DFT results

crystal & system & theory & remark & ETS(covered) − ETS(clean), both relative to the gas phase [eV] \\
\hline
Ru(acac)3* → Ru(acac)2* + acac* on B-precovered Ru(10-15) (10.6 B/nm²) & 1.69 nm² cell, acac: acetylacetonate & optB88-vdW//rev-vdW-DF2 & the same calculation in rev-vdW-DF2 missed its lab check on clean surfaces' barriers; the surface itself rearranges; the search may have missed a lower arrangement of the layer; the clean surface was searched harder than the layer; DFT didn't follow the whole path; it binds differently on the clean surface & 2.42 \\